Calculated properties

With rev-vdW-DF2//r2SCAN+rVV10, we obtain for the etch step *Zn + *OH + HF(g) + NH3(g) → *Zn-F + H2O(g) + NH3(g) (HF turning OH into H2O, with NH3 as the proton's relay, with its F going to Zn) on OH-covered amorphous InGaZnO4 (6.9 nm⁻²) (A = 1.16 nm² per surface cell) (remark: not checked against measurements; a better way to the gas may need less; one patch of a glass that a learned potential made; the product is barely a minimum; the surface is metastable, as it has a lower form) a desorption energy of both gaseous products of 1.89 eV.